Task: estimate the r²SCAN+rVV10 result for C24H24CuN6O14S2 (space group P-1).
Answer: magnetisation μ_0M 0.017 T

Task: estimate the r²SCAN+rVV10 result for Ac4NiRhBr2 (space group P2/m).
Answer: ΔE_f -1.12 eV per atom

Task: estimate the r2SCAN meta-GGA result for Sc2NiSe (space group Cmcm).
Answer: average QTAIM atomic volume of Sc 11.6 Å^3, average QTAIM atomic volume of Ni 22.6 Å^3 and average QTAIM atomic volume of Se 28.5 Å^3

Q: What does r²SCAN+rVV10 give for C13H9F2NO (space group P-1)?
A: The rigidity modulus is 8.5 GPa, the modulus of elasticity in tension is 21.7 GPa, the Poisson coefficient is 0.28, the crystal density is 1.63 g/cc, the incompressibility K is 14.8 GPa and the Ranganathan–Ostoja-Starzewski anisotropy index is 2.4.

Q: What does r²SCAN+U give for Ca4Mn3TiO10 (space group P1)?
A: The mean atomic volume is 12.9 Å³/atom.

Q: What does r²SCAN shifted to the HSE06 gap + spin-orbit coupling give for Tl2Ca3Br8 (space group C2/m)?
A: The absorption threshold for vertical transitions at α = 1 μm⁻¹ is 4.53 eV, the computed absorption onset energy minus bandgap is 0.02 eV, the absorption threshold for vertical transitions at α = 10 μm⁻¹ is 4.71 eV, the direct contribution to the absorption coefficient at 589 nm is 0.00 per μm and the ideal solar conversion efficiency of a 0.5 micron thick PV cell without phonon-assisted absorption is 0.0 %.

Task: estimate the r2SCAN meta-GGA result for Y2Mg6Zr (space group P6/mmm).
Answer: rigidity modulus 29.1 GPa, modulus of elasticity in tension 72.0 GPa, Poisson coefficient 0.24, crystal density 3.08 g/cc, incompressibility K 45.0 GPa and Ranganathan–Ostoja-Starzewski anisotropy index 0.56

Task: estimate the r2SCAN meta-GGA result for NiRhSi (space group Pnma).
Answer: Si-site V_zz 1.19 ×10²¹ V/m² and EFG asymmetry parameter η at the Si site 0.24